DFT results

Calculations on the Nb-N bond-breaking reaction in wet etching of an oxidized niobium nitride surface (modeled as the cluster NbO(OH)2-NHNbO(OH)2) by aqueous HCl (with 3 extra waters treated explicitly, 1 mol L⁻¹ preassembled etchant, metal first coordinates the incoming group) with LC-ωPBE-D3(BJ)/SMD//B3LYP-D4 (remark: this method missed its lab check; includes the metal's uptake of water; the metal may hold too few waters; forms with a further bridge, which can be much lower, were left out) yield a Gibbs free energy of the reactant complex relative to the separated reactants at 25 °C of -95.7 kJ/mol, a free energy at 25 °C of the intermediate with the bond unbroken and a new non-aqua ligand on the metal centre, relative to the isolated reactants of -106.9 kJ/mol, a free energy of the second transition state (Nb–N bond breaking and hydrogen transfer) with respect to the isolated reactants at 25 °C of -71.9 kJ/mol and a relative Gibbs energy of the post-reaction complex (25 °C, separated reactants as zero) of -148.2 kJ/mol. With HSE, we obtain for V_O with added N near the a-Al2O3/a-InGaZnO4 interface (0.4 Å into the a-Al2O3 from interface 2) (remark: one site in one model) a net spin magnetic moment in charge state +5 of 0.00 μ_B, a N–O bond length, the shortest bond of the N atom, in charge state +5 of 1.193 Å and a partial charge of the nitrogen atom from intrinsic atomic orbitals, charge state +5 of 0.37 e. Calculations on an O atom (neighbours Ga at 1.86 Å (which has 4 O), Ga at 2.01 Å (5 O), Zn at 2.07 Å (4 O), Zn at 2.37 Å (4 O)) in Ga-Zn-O in the amorphous phase (Ga:Zn at. ratio 1:2) (undefected host, quenched structure no. 3, broadening width 1 eV, energies corrected to reproduce the experimental peak in ZnO) with r2SCAN with half a core hole (remark: such values missed their lab check; a learned potential made the glass) yield an O K-edge absorption onset at a cross section of 0.25 Mb of 532.02 eV, an E_centroid (O K-edge XAS, 528–548 eV) of 538.92 eV, a photon energy of the 1st of 2 absorption maxima at the oxygen K edge of 537.3 eV and an absorption peak position E_peak at the O K edge (peak 2 of 2) of 541.1 eV. With rev-vdW-DF2, we obtain for CH3O on Rh(111) with 1.9 preadsorbed MeCp ligands per nm² (simulation cell of 1.57 nm² in the surface plane) (remark: this method missed its lab check on clean surfaces) a ΔE_f (vs. CH4(g), H2O(g), H2(g)) of 1.00 eV. With HSE06 ΔSCF on r2SCAN geometries, we obtain for an In atom (with a share of the trapped electrons; neighbours O at 2.06, 2.20 and 2.30 Å; nearest metal Zn at 2.64 Å; 3.51 Å from the defect) at interstitial H (charge -1; as a hydroxyl; nearest metals Ga at 2.6 Å, Ga at 2.7 Å, In at 2.9 Å, Ga at 3.0 Å and Ga at 3.4 Å) in a-InGaZnO4 (remark: not checked against measurements; a learned potential made the glass; metals trap two of the electrons, and in HSE06 such forms are almost never as stable as charge +1; includes a lasting rearrangement of the glass; without the cell's charged background, about 0.2 eV higher per unit of positive charge) a core-electron binding energy shift ΔCEBE of In 3d from the In mean in the defect-free film of -0.22 eV. Calculations on the elementary step Al(CH3)Br* → AlBr* + CH3* on the Al-terminated D0₂₃-ZrAl3(110) slab with RPBE//rev-vdW-DF2 yield an E_TS − E_IS, with the adsorbed reactant as initial state of 0.44 eV. Calculations on a surface Ti atom (bonded to 5 N, and to N of the adsorbate; 0.1 Å below the adsorbate-free surface's top heavy atom) beside intact adsorbed MeNH2 on clean TiN(100) (adsorption density 0.86 nm⁻²) with r2SCAN ΔSCF on r2SCAN+rVV10 geometries (remark: its lab check passed, but had no case like this) yield a Ti 2p3/2 CLS relative to the substrate component of 0.15 eV, a Ti 2p3/2 XPS shift due to initial-state effects, measured from the substrate's own peak of 0.22 eV and a Ti 2p3/2 XPS shift due to final-state effects, measured from the substrate's own peak of -0.07 eV. With r2SCAN+rVV10, we obtain for the band of the bend of OH bonded to two Al and Ru (mixed with the bend of OH bonded to two Al; the highest in wavenumber of 3 such; one mode per cell) at the reacting site after the step O-H* + Ru(EtCp)2 → O-Ru(EtCp)* + EtCpH on surface-hydroxylated α-Al2O3(0001) with bridge-bonded OH at an areal density of 15.3 nm⁻² (lateral cell size 1.4 nm²) (remark: such values missed their lab check in r2SCAN+rVV10; the product may have lower forms) a harm. freq. of 1106 1/cm and an ω_harm (D in place of H) of 814 1/cm.